With r2SCAN on r2SCAN+rVV10 geometries, we obtain for a surface Ir atom (bonded to 9 Ir, and to N of the adsorbate; 0.2 Å above the adsorbate-free surface's top heavy atom) beside intact adsorbed NF3 on bare (111)-oriented iridium surface (areal coverage of 0.98 per square nanometer) (remark: at best metastable, as a reacted form is lower) a Bader charge on Ir in the ground state of 0.09 e and a Bader charge of Ir with the core hole (hole charge included) of -0.06 e.